Calculated properties

Q: What does r²SCAN give for an H atom (neighbours In at 1.87 Å (which has 5 O), In at 2.09 Å (4 O); nearest O at 2.65 and 2.73 Å) at an O vacancy holding one H (charge 0; as H on metal; the missing O was bonded to 1 In, 1 Ga and 1 Zn; nearest metals In at 1.9 Å, Zn at 2.0 Å, Ga at 2.3 Å, In at 2.8 Å and In at 3.5 Å) in amorphous InGaZnO4 (a-InGaZnO4) (remark: a learned potential made the glass; it may ionize in a larger cell; this form is never the stable one in HSE06)?
A: The local s spin magnetization inside the PAW sphere is 0.031 electrons.

Task: estimate the r²SCAN result for an In atom (neighbours O at 2.07, 2.11, 2.13, 2.16 and 2.39 Å; H at 2.43 Å; nearest metal Zn at 2.99 Å; 2.43 Å from the defect) at interstitial H (charge 0; as H on metal; nearest metals Zn at 1.7 Å, In at 2.1 Å, In at 2.4 Å, In at 3.0 Å and In at 3.3 Å) in amorphous oxide of In and Zn in the atomic ratio 1:1 (remark: a learned potential made the glass; the structure isn't a minimum in HSE06; this form is never the stable one in HSE06).
Answer: local s spin magnetization inside the PAW sphere -0.003 electrons, np↑ − np↓ within the atomic PAW sphere -0.003 electrons and d contribution to the atomic spin moment inside the PAW sphere 0.001 electrons

Q: What does LAK on r2SCAN geometries give for an In atom (neighbours O at 2.07, 2.11, 2.20, 2.21, 2.26 and 2.32 Å; nearest metal Ga at 2.94 Å; 3.72 Å from the defect) at an O vacancy (charge +1; the missing O was bonded to 2 Ga and 1 Zn; nearest metals Ga at 1.5 Å, Ga at 1.6 Å, Zn at 3.0 Å, Zn at 3.1 Å and Zn at 3.5 Å) in amorphous mixed oxide of indium, gallium and zinc in the atomic proportions 1:3:6 (remark: a learned potential made the glass; this form is never the stable one in HSE06)?
A: The local s spin magnetization inside the PAW sphere is 0.002 electrons, the np↑ − np↓ within the atomic PAW sphere is 0.001 electrons and the d contribution to the atomic spin moment inside the PAW sphere is 0.000 electrons.

Q: What does HSE06 on r2SCAN geometries give for a Ga atom (neighbours O at 1.80, 1.82 and 1.83 Å; H at 1.74 Å; nearest metal Ga at 3.05 Å; 1.74 Å from the defect) at an O vacancy holding one H (charge 0; as H on metal; the missing O was bonded to 3 Ga; nearest metals Ga at 1.9 Å, Ga at 1.9 Å, Ga at 2.0 Å, Ga at 3.3 Å and Ga at 3.3 Å) in amorphous In-Ga-Zn oxide (In:Ga:Zn = 1:3:2) (remark: a learned potential made the glass; it may ionize in a larger cell; this form is never the stable one in HSE06)?
A: The local s spin magnetization inside the PAW sphere is 0.009 electrons, the np↑ − np↓ within the atomic PAW sphere is 0.013 electrons and the d contribution to the atomic spin moment inside the PAW sphere is 0.005 electrons.

Q: What does HSE06 on r2SCAN geometries give for an O atom (neighbours Ga at 1.85 Å (which has 3 O), In at 2.26 Å (6 O), In at 2.35 Å (6 O), In at 2.51 Å (7 O); 3.23 Å from the defect) at an O vacancy (charge +1; the missing O was bonded to 3 In and 1 Ga; nearest metals In at 1.9 Å, Ga at 2.0 Å, In at 2.7 Å, In at 2.7 Å and In at 3.6 Å) in amorphous In-Ga-Zn oxide (In:Ga:Zn = 3:1:1) (remark: a learned potential made the glass; this form is never the stable one in HSE06)?
A: The local s spin magnetization inside the PAW sphere is 0.003 electrons and the np↑ − np↓ within the atomic PAW sphere is 0.039 electrons.

Q: What does r²SCAN give for an O atom (neighbours Ga at 1.86 Å (which has 4 O), Ga at 2.01 Å (4 O), Ga at 2.05 Å (5 O), Ga at 2.29 Å (4 O); 2.35 Å from the defect) at an O vacancy holding one H (charge 0; as H on metal; the missing O was bonded to 3 Ga; nearest metals Ga at 1.7 Å, Ga at 1.9 Å, Ga at 2.1 Å, Ga at 2.8 Å and Ga at 3.1 Å) in amorphous Ga2O3 (remark: a learned potential made the glass; this form is never the stable one in HSE06)?
A: The local s spin magnetization inside the PAW sphere is 0.022 electrons and the np↑ − np↓ within the atomic PAW sphere is 0.077 electrons.

Task: estimate the LAK on r2SCAN geometries result for an O atom (neighbours Ga at 1.88 Å (which has 4 O), Zn at 2.06 Å (4 O), In at 2.11 Å (5 O); 2.51 Å from the defect) at an O vacancy holding two H (charge +1; as two H on metals; the missing O was bonded to 1 Ga and 2 Zn; nearest metals Ga at 1.9 Å, Zn at 2.0 Å, Zn at 2.2 Å, Zn at 3.2 Å and Ga at 3.3 Å) in amorphous mixed oxide of indium, gallium and zinc in the atomic proportions 1:1:2 (remark: a learned potential made the glass; the structure isn't a minimum in HSE06; this form is never the stable one in HSE06).
Answer: local s spin magnetization inside the PAW sphere 0.002 electrons and np↑ − np↓ within the atomic PAW sphere 0.074 electrons

Task: estimate the LAK on r2SCAN geometries result for an O atom (neighbours Zn at 1.97 Å (which has 4 O), Zn at 1.98 Å (4 O), Zn at 2.02 Å (4 O), Zn at 2.05 Å (4 O); 2.67 Å from the defect) at interstitial H (charge 0; as H on metal; nearest metals Zn at 1.7 Å, Zn at 1.8 Å, Zn at 3.0 Å, Zn at 3.2 Å and Zn at 3.3 Å) in amorphous oxide of Ga and Zn in the atomic ratio 1:5 (remark: a learned potential made the glass; this form is never the stable one in HSE06).
Answer: local s spin magnetization inside the PAW sphere 0.003 electrons and np↑ − np↓ within the atomic PAW sphere 0.073 electrons